r²SCAN+rVV10 predicts that the (0001) surface of CsK2P (P-3m1) has a surface formation energy of 0.17 J/m^2.
r²SCAN+rVV10 gives the (112) surface of TaOsAs (Pnma) a surface formation energy of 1.49 J/m^2.
r2SCAN meta-GGA gives a (40-1) slab of W2BaCs2O8 (No. 15) a surface formation energy of 0.24 J/m^2.
r²SCAN+rVV10 gives a (110) slab of BeYSi2 (No. 63) a surface formation energy of 1.16 J/m^2.
r2SCAN meta-GGA gives a (312) slab of Ga4Co2Mn (No. 123) a surface formation energy of 1.56 J/m^2.
r²SCAN+rVV10 gives a (301) slab of AlSb (No. 136) a surface formation energy of 0.62 J/m^2.
r2SCAN meta-GGA predicts that a (01-1) slab of Ta4Na3KSi8O28 (No. 1) has a surface formation energy of 0.98 J/m^2.
r2SCAN meta-GGA predicts that a (310) slab of InSc2S4 (No. 227) has a surface formation energy of 0.47 J/m^2.
r2SCAN meta-GGA gives a (110) slab of BeMgS2 (No. 122) a surface formation energy of 0.64 J/m^2.
r²SCAN+rVV10 predicts that the (100) surface of XeF2 (I4/mmm) has a surface formation energy of 0.19 J/m^2.
r2SCAN meta-GGA predicts that a (310) slab of MoMg2O4 (No. 227) has a surface formation energy of 1.30 J/m^2.
r2SCAN meta-GGA predicts that the (311) surface of VSi2 (F222) has a surface formation energy of 2.12 J/m^2.
r²SCAN+rVV10 predicts that the (001) surface of Sr3Ag8TiNb3O13 (P-1) has a surface formation energy of 1.20 J/m^2.
r2SCAN meta-GGA predicts that a (011) slab of Pd2MgCa2 (No. 71) has a surface formation energy of 0.88 J/m^2.
r2SCAN meta-GGA predicts that a (101) slab of CrNdB4 (No. 55) has a surface formation energy of 2.53 J/m^2.
r2SCAN meta-GGA predicts that a (010) slab of CdHgP4 (No. 7) has a surface formation energy of 0.70 J/m^2.
r²SCAN+rVV10 gives a (122) slab of InGe2P (No. 31) a surface formation energy of 1.02 J/m^2.
r2SCAN meta-GGA predicts that the (0001) surface of Na6LaSb3 (R-3m) (remark: may be polar) has a surface formation energy of 0.46 J/m^2.
r2SCAN meta-GGA gives a (30-1) slab of Al2Ga3As5 (No. 5) a surface formation energy of 0.77 J/m^2.
r2SCAN meta-GGA predicts that the (111) surface of GaGe2Si2As (P212121) (remark: may be polar) has a surface formation energy of 1.06 J/m^2.
r²SCAN+rVV10 predicts that the (201) surface of Ba2AuP (Cmcm) has a surface formation energy of 0.64 J/m^2.
r²SCAN+rVV10 predicts that a (101) slab of RuLa2N3 (No. 15) has a surface formation energy of 1.24 J/m^2.
r2SCAN meta-GGA predicts that a (110) slab of GaCoMg2Ge2 (No. 115) (ISPIN = 1) has a surface formation energy of 0.79 J/m^2.
r2SCAN meta-GGA predicts that the (210) surface of pyrochlore La2Ti2O7 (Fd-3m) (remark: perhaps lowered by a distortion) has a surface formation energy of 1.38 J/m^2.
DFT (PBEsol) gives a (213) slab of GeO2 (No. 141) a surface formation energy of 1.02 J/m^2.
r²SCAN+rVV10 predicts that a (111) slab of Pd6TeS8 (No. 225) has a surface formation energy of 0.66 J/m^2.
r2SCAN meta-GGA predicts that a (110) slab of CuKO2 (No. 47) has a surface formation energy of 0.39 J/m^2.
r2SCAN meta-GGA predicts that a (021) slab of Bi2O9Se2 (No. 2) has a surface formation energy of 0.28 J/m^2.
r2SCAN meta-GGA predicts that the (010) surface of In3Te2S (Imm2) has a surface formation energy of 0.21 J/m^2.
r²SCAN+rVV10 predicts that the (1-10) surface of TlNbI3Br2Cl (P1) has a surface formation energy of 0.17 J/m^2.
r2SCAN meta-GGA predicts that a (011) slab of Bi2PtNiTiCa (No. 24) (ISPIN = 1) has a surface formation energy of 1.02 J/m^2.
r²SCAN+rVV10 predicts that a (010) slab of Ga2GeSbAs (No. 44) has a surface formation energy of 0.75 J/m^2.